[SCAN] BeCo2Ge (Fm-3m): electronic density of states near the Fermi level (within about 0.2 eV) = 0.423 states/eV per atom, avg. Fermi velocity vF = 2.925 10⁵ m/s
[DFT (PBE)] Ni1 Ti2 (No. 225), on the lattice of NiCu2: electronic density of states near the Fermi level (within about 0.2 eV) = 1.597 states/eV per atom, avg. Fermi velocity vF = 2.358 10⁵ m/s, largest on-site spin moment = 0.000 μ_B
[DFT (PBE)] VMoN2 (P63/mmc), on the lattice of CrMoN2: electronic density of states near the Fermi level (within about 0.2 eV) = 0.299 states/eV per atom
[DFT (PBEsol)] Si4 Ta1 Ti2 Zr1 (No. 47): electronic density of states near the Fermi level (within about 0.2 eV) = 0.567 states/eV per atom
[optB88-vdW] In5Sn (R32), on the lattice of Hg5Sn: electronic density of states near the Fermi level (within about 0.2 eV) = 0.490 states/eV per atom
[DFT (PBEsol)] Ag1 Mo1 (No. 65): electronic density of states near the Fermi level (within about 0.2 eV) = 0.673 states/eV per atom, avg. Fermi velocity vF = 5.645 10⁵ m/s
[DFT (PBE)] As1 Ge1 Pt1 (No. 216): electronic density of states near the Fermi level (within about 0.2 eV) = 0.482 states/eV per atom, avg. Fermi velocity vF = 7.601 10⁵ m/s, Hill-averaged shear modulus GH = 25.00 GPa, E_Hill = 70.12 GPa, elastic stiffness coefficient c11 = 163.0 GPa, elastic stiffness coefficient c12 = 97.87 GPa
[DFT (PBEsol)] Nb2CSn MAX phase (No. 194): electronic density of states near the Fermi level (within about 0.2 eV) = 0.435 states/eV per atom
[DFT (r2SCAN)] Au1 Ga1 Se2 (No. 156): electronic density of states near the Fermi level (within about 0.2 eV) = 0.234 states/eV per atom
[PBE+D3] Br2 Cd4 N1 Sb1 (No. 119) (remark: doubtful): electronic density of states near the Fermi level (within about 0.2 eV) = 0.243 states/eV per atom
[MS2] PtCu2Al6 (I4/mmm), at 3 GPa: electronic density of states near the Fermi level (within about 0.2 eV) = 0.291 states/eV per atom
[DFT (PBE)] HfFe5Sn2Ge2 (Cm): electronic density of states near the Fermi level (within about 0.2 eV) = 0.679 states/eV per atom, near-EF spin polarization = -25.91 %, largest on-site spin moment = 2.451 μ_B